Computed values

When Y3SbO3 [C2/m, monoclinic] is calculated with DFT (r2SCAN), the √⟨u_a²⟩ of Y at 298 K is 0.077 Å, the b-axis RMS displacement of Y at 298 K is 0.071 Å, the u_rms,∥c(Y, 298 K) is 0.084 Å, the √⟨u_a²⟩ of Sb at 298 K is 0.081 Å, the b-axis RMS displacement of Sb at 298 K is 0.081 Å and the u_rms,∥c(Sb, 298 K) is 0.084 Å. When BiGeTe3 [P-31m, trigonal] is calculated with r2SCAN+rVV10, the u_rms,∥c(Bi, 298 K) is 0.167 Å, the u_rms of Bi perpendicular to c at 298 K is 0.126 Å, the u_rms,∥c(Ge, 298 K) is 0.138 Å, the u_rms of Ge perpendicular to c at 298 K is 0.120 Å, the u_rms,∥c(Te, 298 K) is 0.140 Å and the u_rms of Te perpendicular to c at 298 K is 0.131 Å. When Y2O2Te [Fddd, orthorhombic] is calculated with DFT (r2SCAN), the √⟨u_a²⟩ of Y at 298 K is 0.087 Å, the b-axis RMS displacement of Y at 298 K is 0.074 Å, the u_rms,∥c(Y, 298 K) is 0.077 Å, the √⟨u_a²⟩ of O at 298 K is 0.084 Å, the b-axis RMS displacement of O at 298 K is 0.082 Å and the u_rms,∥c(O, 298 K) is 0.081 Å. We ran DFT (r2SCAN) on CuSrBaO3 [C2/m, monoclinic] and found that its √⟨u_a²⟩ of Cu at 298 K is 0.068 Å, its b-axis RMS displacement of Cu at 298 K is 0.068 Å, its u_rms,∥c(Cu, 298 K) is 0.084 Å, its √⟨u_a²⟩ of O at 298 K is 0.081 Å, its b-axis RMS displacement of O at 298 K is 0.085 Å and its u_rms,∥c(O, 298 K) is 0.103 Å.